Computed values

| formula | symmetry | system | functional | remark | me* [m0] | experiment |
|---|---|---|---|---|---|---|
| SrGaSiH | P3m1 | +2% biaxial strain parallel to (0001), zero out-of-plane strain | GGA-PBEsol | doubtful: the gap is so narrow that the bands may be inverted | 0.27 | - |
| antifluorite Rb2Se | Fm-3m | at 2 gigapascals | GGA-PBEsol | - | 0.31 | - |
| ZnSiO3 | R-3c | - | r²SCAN | - | 0.33 | - |
| Al3P2Sb | I-4m2 | +1.6% isotropic strain within the (001) plane | GGA-PBEsol | - | 0.34 | - |
| GeSiO4 | I-4 | - | RPBE | - | 0.56 | - |
| SnHfO4 | Cmmm | - | GGA-PBEsol | - | 0.33 | - |
| MgZnSe2 | P3m1 | - | LDA | - | 0.13 | - |
| B2PSb | R3m | ε = +3% along [0001], all other strain components zero | PBE+D3(BJ) | doubtful: the gap is so narrow that the bands may be inverted | 0.32 | - |
| zinc-blende ZnS | F-43m | +3% biaxial strain in the (001) plane | r²SCAN | - | 0.19 | unstrained ZnS (cubic, F-43m): electron mass 0.34 m_e |
| CdBeSSe | P3m1 | - | GLLB-SC | - | 0.23 | - |
| akimotoite (MgSiO3) | - | at 3 gigapascals | BLYP | - | 0.40 | - |
| stishovite (SiO2) | P4_2/mnm | at 4 gigapascals | LDA | - | 0.48 | SiO2 (amorphous): electron mass 0.5 m_e (film, tunnelling effective mass, thermally grown thin oxide, Fowler-Nordheim tunnelling) |